Al1 O3 Sb1 (No. 148) by HSE06 => calculated band gap 3.83 eV
Ba1 F4 Pd1 (No. 140) by HSE06 => calculated band gap 3.82 eV